{"formula": "SnGeSi6", "sg": "R3m", "xc": "LDA", "remark": "without LO-TO splitting", "highest-frequency Γ mode without LO–TO splitting [1/cm]": 479}
{"formula": "WCu", "sg": "Pm-3m", "xc": "PET-OMat-S (machine-learned potential)", "remark": "without LO-TO splitting", "highest-frequency Γ mode without LO–TO splitting [1/cm]": 196}
{"formula": "monoclinic Ge1 Hf1 O6 Si1", "sg": "P2", "xc": "MACE-MPA-0 (machine-learned potential)", "remark": "without LO-TO splitting", "highest-frequency Γ mode without LO–TO splitting [1/cm]": 997}
{"formula": "NiSi2", "sg": "Fm-3m", "case": "+1.5% shear strain between [001] and [110]", "xc": "GGA-PBE", "remark": "without LO-TO splitting", "highest-frequency Γ mode without LO–TO splitting [1/cm]": 318}
{"formula": "Ti2MoFe", "sg": "P2/m", "xc": "EAM (force field)", "remark": "doubtful: it relaxed to a cell whose proportions differ from the given one's by over 8%; without LO-TO splitting", "highest-frequency Γ mode without LO–TO splitting [1/cm]": 346}
{"formula": "tetragonal As1 In2 P1", "sg": "P-4m2", "xc": "GGA-PBEsol", "remark": "without LO-TO splitting", "highest-frequency Γ mode without LO–TO splitting [1/cm]": 299}
{"formula": "rhombohedral Al5 As3 P2", "sg": "R3m", "xc": "GFN1-xTB (tight binding)", "remark": "without LO-TO splitting", "highest-frequency Γ mode without LO–TO splitting [1/cm]": 428}
{"formula": "rhombohedral Ge3 Si1", "sg": "R-3m", "xc": "GFN1-xTB (tight binding)", "remark": "without LO-TO splitting", "highest-frequency Γ mode without LO–TO splitting [1/cm]": 379}
{"formula": "CoNi3Si8", "sg": "Pmmm", "xc": "GGA-PBE", "remark": "without LO-TO splitting", "highest-frequency Γ mode without LO–TO splitting [1/cm]": 413}
{"formula": "trigonal Ti1 Y1 Zr2", "sg": "P3m1", "xc": "MACE-MPA-0 (machine-learned potential)", "remark": "without LO-TO splitting", "highest-frequency Γ mode without LO–TO splitting [1/cm]": 156}
{"formula": "orthorhombic Al1 Fe2 Sb1 Y2", "sg": "Amm2", "xc": "SevenNet-l3i5 (machine-learned potential)", "remark": "without LO-TO splitting", "highest-frequency Γ mode without LO–TO splitting [1/cm]": 328}
{"formula": "hexagonal As1 I2 Pb1 Y1", "sg": "P-6m2", "xc": "rVV10", "remark": "without LO-TO splitting", "highest-frequency Γ mode without LO–TO splitting [1/cm]": 254}
{"formula": "trigonal Bi1 Cl1 Cu1 P1", "sg": "P3m1", "xc": "PET-MAD-S 1.6+D3(BJ) (machine-learned potential)", "remark": "without LO-TO splitting", "highest-frequency Γ mode without LO–TO splitting [1/cm]": 420}
{"formula": "TiMoRh3Co3", "sg": "P4mm", "xc": "GGA-PBEsol", "remark": "without LO-TO splitting", "highest-frequency Γ mode without LO–TO splitting [1/cm]": 266}
{"formula": "orthorhombic Co1 Ir1 Nb1 Ni1", "sg": "Pmmm", "xc": "PET-OMat-S (machine-learned potential)", "remark": "without LO-TO splitting", "highest-frequency Γ mode without LO–TO splitting [1/cm]": 240}
{"formula": "orthorhombic S2 Sb1 Sc1 Te1", "sg": "Imm2", "xc": "PET-OMAD-S (machine-learned potential)", "remark": "without LO-TO splitting", "highest-frequency Γ mode without LO–TO splitting [1/cm]": 335}
{"formula": "trigonal Ga2 P1 Sb1", "sg": "P3m1", "case": "constrained to the Ga2AsSb lattice", "xc": "GGA-PBE", "remark": "without LO-TO splitting", "highest-frequency Γ mode without LO–TO splitting [1/cm]": 302}
{"formula": "tetragonal Cu1 Li2 O2 Rb1", "sg": "I4mm", "xc": "MACE-MPA-0 (machine-learned potential)", "remark": "doubtful: it relaxed to a cell whose proportions differ from the given one's by over 8%; without LO-TO splitting", "highest-frequency Γ mode without LO–TO splitting [1/cm]": 618}
{"formula": "A15 Nb3Si", "sg": "Pm-3n", "case": "at 8 GPa", "xc": "GGA-PBEsol", "remark": "without LO-TO splitting", "highest-frequency Γ mode without LO–TO splitting [1/cm]": 296}
{"formula": "monoclinic Au2 Ga1 In1 O4", "sg": "C2/m", "xc": "MACE-MPA-0 (machine-learned potential)", "remark": "without LO-TO splitting", "highest-frequency Γ mode without LO–TO splitting [1/cm]": 541}
{"formula": "NbMo", "sg": "Cmmm", "case": "-1.5% biaxial strain in the (100) plane", "xc": "GGA-PBE", "remark": "without LO-TO splitting", "highest-frequency Γ mode without LO–TO splitting [1/cm]": 255}
{"formula": "trigonal B2 N1 P1", "sg": "P3m1", "case": "+0.5% [1-100] uniaxial strain", "xc": "GFN1-xTB (tight binding)", "remark": "without LO-TO splitting", "highest-frequency Γ mode without LO–TO splitting [1/cm]": 935}
{"formula": "orthorhombic Al1 O6 Pb2 Ta1", "sg": "Pmm2", "xc": "MACE-MPA-0 (machine-learned potential)", "remark": "without LO-TO splitting", "highest-frequency Γ mode without LO–TO splitting [1/cm]": 672}
{"formula": "TiNbRu2", "sg": "Pmma", "xc": "MACE-MPA-0 (machine-learned potential)", "remark": "without LO-TO splitting", "highest-frequency Γ mode without LO–TO splitting [1/cm]": 274}
{"formula": "trigonal Be2 Bi1 I1", "sg": "P3m1", "xc": "r²SCAN+D3(BJ)", "remark": "without LO-TO splitting", "highest-frequency Γ mode without LO–TO splitting [1/cm]": 561}
{"formula": "cubic Cl6 Cs1 Pb1 Rb1", "sg": "F-43m", "xc": "SevenNet-0 (machine-learned potential)", "remark": "without LO-TO splitting", "highest-frequency Γ mode without LO–TO splitting [1/cm]": 262}
{"formula": "InAl2BP4", "sg": "P3m1", "xc": "GFN1-xTB (tight binding)", "remark": "without LO-TO splitting", "highest-frequency Γ mode without LO–TO splitting [1/cm]": 642}
{"formula": "monoclinic Al4 As2 P1 Sb1", "sg": "Pm", "xc": "GGA-PBE", "remark": "without LO-TO splitting", "highest-frequency Γ mode without LO–TO splitting [1/cm]": 394}
{"formula": "tetragonal Bi2 O10 Sb1 Ta1", "sg": "P4mm", "xc": "MACE-MPA-0 (machine-learned potential)", "remark": "doubtful: it relaxed to a cell whose proportions differ from the given one's by over 8%; without LO-TO splitting", "highest-frequency Γ mode without LO–TO splitting [1/cm]": 898}
{"formula": "orthorhombic Co5 Fe4 Ni1", "sg": "Cmmm", "xc": "EAM (force field)", "remark": "without LO-TO splitting", "highest-frequency Γ mode without LO–TO splitting [1/cm]": 321}
{"formula": "hexagonal Si", "sg": "P63/mmc", "xc": "GGA-PBEsol", "remark": "without LO-TO splitting", "highest-frequency Γ mode without LO–TO splitting [1/cm]": 268, "measured": "Si (diamond, Fd-3m): highest zone-centre phonon = 520.2 cm⁻¹ (single crystal, 298 K, Raman scattering)"}
{"formula": "trigonal Cu2 Ga1 O4 Sc1", "sg": "P-3m1", "case": "P = 12 GPa", "xc": "GGA-PBEsol", "remark": "without LO-TO splitting", "highest-frequency Γ mode without LO–TO splitting [1/cm]": 806}